DFT results

| Crystal | Symmetry | Theory | Result |
|---|---|---|---|
| TlAuI2Cl2 | C2/c, no. 15 | r2SCAN+rVV10 | electric field gradient V_zz at Cl 26.3 ×10²¹ V/m²; asymmetry parameter of the electric field gradient at Cl 0.16; modulus of the chlorine nuclear quadrupole coupling e²Qq/h 52.0 MHz; highest pure quadrupole resonance frequency of chlorine 26.1 MHz |
| Ca2MgIr2Sn3 | Cm, no. 8 | r²SCAN | electric field gradient V_zz at Mg 1.89 ×10²¹ V/m²; asymmetry parameter of the electric field gradient at Mg 0.26; modulus of the magnesium nuclear quadrupole coupling e²Qq/h 9.10 MHz; highest pure quadrupole resonance frequency of magnesium 2.69 MHz |
| MnSO4 (manganese sulphate) | P-1, no. 2 | r2SCAN+U | electric field gradient V_zz at S -1.28 ×10²¹ V/m²; asymmetry parameter of the electric field gradient at S 0.80; modulus of the sulfur nuclear quadrupole coupling e²Qq/h 2.15 MHz; highest pure quadrupole resonance frequency of sulfur 1.19 MHz |
| AgGa5Te8 | C2, no. 5 | r2SCAN+rVV10 | electric field gradient V_zz at Ag 1.26 ×10²¹ V/m²; asymmetry parameter of the electric field gradient at Ag 0.44 |
| Sc3Ag2Ga | P4/mmm | r²SCAN | electric field gradient V_zz at Ag 1.23 ×10²¹ V/m²; asymmetry parameter of the electric field gradient at Ag 0.00; electric field gradient V_zz at Ga -2.64 ×10²¹ V/m²; asymmetry parameter of the electric field gradient at Ga 0.00; modulus of the gallium nuclear quadrupole coupling e²Qq/h 10.9 MHz; highest pure quadrupole resonance frequency of gallium 5.46 MHz |
| ordered Rb1.5Na0.5HgH4 | P-3m1, no. 164 | r²SCAN | electric field gradient V_zz at Na -0.23 ×10²¹ V/m²; asymmetry parameter of the electric field gradient at Na 0.00; modulus of the sodium nuclear quadrupole coupling e²Qq/h 0.567 MHz; highest pure quadrupole resonance frequency of sodium 0.283 MHz |
| Pu4C2Cl5 | Immm, no. 71 | r²SCAN | electric field gradient V_zz at C -2.19 ×10²¹ V/m²; asymmetry parameter of the electric field gradient at C 0.17 |
| MgAu2Zn4 | P42/mnm, no. 136 | r²SCAN | electric field gradient V_zz at Mg 2.42 ×10²¹ V/m²; asymmetry parameter of the electric field gradient at Mg 0.18; modulus of the magnesium nuclear quadrupole coupling e²Qq/h 11.6 MHz; highest pure quadrupole resonance frequency of magnesium 3.47 MHz; electric field gradient V_zz at Zn 4.58 ×10²¹ V/m²; asymmetry parameter of the electric field gradient at Zn 0.37 |